Computed values

Q: What does DFT (PBEsol) give for ZrCd3 [Pm-3m]?
A: The volumetric mass density is 8.682 g/cm3, the ⟨d$_{NN}$⟩ is 3.071 Å, the a-axis length is 4.344 Å and the mean Cd-site bond distance (CN = 12) is 3.071 Å.

Task: estimate the DFT (PBEsol) result for FePtCo$_6$ [Cmcm].
Answer: volumetric mass density 11.24 g/cm3, ⟨d$_{NN}$⟩ 2.465 Å, a-axis length 7.111 Å, lattice parameter b 10.02 Å, lattice constant c 5.014 Å and mean Co-site bond distance (CN = 12) 2.509 Å